[PBEsol] Co4 Ge1 Si3 (Pm, no. 6): mean Co–neighbor distance (10 nearest neighbors) = 2.496 Å